When orthorhombic ordered Rb1.5Na0.5Se in Ibam is calculated with r2SCAN+rVV10, the energy separation between the two highest valence bands is 0.00 eV.